Simulation summary

Compound  Symmetry  System  Method  B_0 [GPa]
HgGa2Te2Se2  P1  -  PBEsol  33
hexagonal Zr3Ir2RhAl3  No. 189  -  PBEsol  172
orthorhombic Y2Ni2Si  No. 71  -  MACE-MPA-0 (machine-learned potential)  94
tetragonal BeHgGeSe4  No. 82  -  r2SCAN  44
tetragonal V2AuAl  No. 139  -  PET-MAD-S 1.6 (machine-learned potential)  168
tetragonal Ru3Mo3Ni2  No. 99  at the lattice parameters of W3Mo3Ni2  MACE-MPA-0 (machine-learned potential)  194
tetragonal ZrCu4Al8  No. 139  -  PET-OMat-S (machine-learned potential)  110
trigonal Cs2IrF6  No. 164  -  r2SCAN  26
orthorhombic Ta2NbIr3Ga3  No. 38  -  PET-MAD-S 1.6 (machine-learned potential)  200
MnCo4Ni  P2/m  -  SevenNet-0 (machine-learned potential)  134
tetragonal SrCuGe3  No. 107  at the lattice parameters of SrPdGe3  r2SCAN  60
monoclinic TaZrW2C4  No. 10  -  PET-OMAD-S (machine-learned potential)  305
orthorhombic PtPd3Ni2Si3  No. 38  -  PET-OMat-S (machine-learned potential)  180
orthorhombic Ni4In  No. 74  -  PBEsol  181
tetragonal Ba3AsClBr2  No. 123  -  LDA  35
Ca3N2  R-3c  -  PET-MAD-S 1.6 (machine-learned potential)  75
rhombohedral Ge4SO7  No. 146  -  PET-OMat-S (machine-learned potential)  105
ZrNi7  P-6m2  -  EAM (force field)  159
rhombohedral SrBi2S4  No. 166  -  rev-vdW-DF2  37
monoclinic Ba2AlGeP  No. 11  at the lattice parameters of Ba2AlSnP  PET-OMat-S (machine-learned potential)  20
cubic Cu3IrGa8  No. 221  -  PET-OMat-S (machine-learned potential)  79
rhombohedral LaRu12B6  No. 166  -  PBEsol  268
trigonal CaSn2Te3  No. 164  -  PBEsol  45
ZrNbMo2N4  P-3m1  -  MACE-MPA-0 (machine-learned potential)  285